HSE06 on r2SCAN geometries run on non-crystalline Ga-Zn oxide of metal composition Ga:Zn = 2:1, O atom (bonded to 3 Ga; 2.79 Å from the defect) at interstitial H (charge -1; as H on metal; nearest metals Ga at 1.6 Å, Ga at 2.5 Å, Ga at 2.9 Å, Ga at 3.0 Å and Ga at 3.2 Å) (remark: such values missed their lab check; a learned potential made the glass; usually not the lowest form at this charge) finished: oxygen-17 quadrupolar coupling C_Q = 6.03 MHz
LAK on r2SCAN geometries run on non-crystalline Ga-Zn oxide of metal composition Ga:Zn = 1:1, O atom (bonded to 1 Ga and 2 Zn; 3.72 Å from the defect) at interstitial H (charge +1; as a hydroxyl; nearest metals Ga at 2.4 Å, Ga at 2.5 Å, Zn at 2.8 Å, Zn at 2.8 Å and Ga at 3.0 Å) (remark: such values missed their lab check; a learned potential made the glass) finished: oxygen-17 quadrupolar coupling C_Q = 4.76 MHz